At the r²SCAN+rVV10 level, monoclinic CuF2 (P2_1/c, no. 14) shows a net magnetization of 0.00 Bohr magnetons per atom.

According to PBE, Y3Pt4Al4 (Immm, no. 71) has a K0 of 117 GPa.

At the r²SCAN+U level, Eu2CrTaO6 (Fm-3m, no. 225) shows a D_calc of 8.57 g/cc, a formation energy ΔEcp relative to the most competing phases of 14 meV per atom and a density of states at the Fermi energy of 0.08 per eV per atom.

According to r²SCAN, AuBi2I (R-3m, no. 166) (ISPIN = 1) has a formation enthalpy of -0.17 eV per atom.

At the r²SCAN+rVV10 level, Ba2CuO2Br2 (P21/m) shows a D_calc of 4.63 g/cc and an energy of cohesion of 4.58 eV per atom.

At the r²SCAN with spin-orbit coupling level, RaPbBr4 (R-3m, no. 166) shows a r2SCAN VBM valley splitting of 0.000 meV.

At the r²SCAN+rVV10 level, KC8Cl (P3m1, no. 156) shows a net magnetization of 0.00 Bohr magnetons per atom.

At the r²SCAN level, La4NpN5 (I4/mmm, no. 139) (remark: the magnetic order is undecided) shows a largest local moment of 2.66 μB, a magnetic polarization J of 0.20 T, a magnitude of the spin polarization at the Fermi level of 42 % and an energy of the lowest non-ferromagnetic order relative to the ferromagnetic state of 0.0 meV per magnetic atom.